Simulation summary

## Bi3InS6 in P21/m, (100) surface
r²SCAN results
surface energy γ: 0.11 J/m²

## H48Mn8Na7PdSr8(01-1) surface in P1, #1
r²SCAN results
remark: may be polar
surface energy γ: 0.39 J/m²

## MgS3Zn2(13-3) surface in Cc, #9
r²SCAN results
surface energy γ: 0.59 J/m²

## LiMgSb(111) surface in F-43m, #216
r²SCAN results
surface energy γ: 0.74 J/m²

## FePb15S48(10-1) surface in Cm, #8
r²SCAN+rVV10 results
surface energy γ: 0.24 J/m²

## Ba2Ta5O9 in P4/mmm, (101) surface
r²SCAN results
surface energy γ: 1.58 J/m²

## Heusler Au2InSc(111) surface
r²SCAN+rVV10 results
surface energy γ: 1.34 J/m²

## Ba2Sn(011) surface in Pnma, #62
r²SCAN+rVV10 results
surface energy γ: 0.59 J/m²

## AgInS5Zn3(01-1) surface in P1, #1
r²SCAN results
surface energy γ: 0.45 J/m²

## B2Cr3(211) surface in P4/mbm, #127
r²SCAN results
surface energy γ: 2.98 J/m²

## AgInMg2Se4(010) surface in Cm, #8
r²SCAN+rVV10 results
surface energy γ: 0.51 J/m²

## La8O32RuV7(-111) surface in P1, #1
r²SCAN results
surface energy γ: 0.56 J/m²

## InAlBi2 in I-42d, (102) surface
PBEsol results
surface energy γ: 0.40 J/m²

## A15 Nb3Pt(110) surface
r²SCAN results
surface energy γ: 2.73 J/m²

## MgSb4Te7 in P-3m1, (0001) surface
r²SCAN+rVV10 results
surface energy γ: 0.16 J/m²

## Nb6RuZn(221) surface in Pm-3, #200
r²SCAN results
surface energy γ: 2.63 J/m²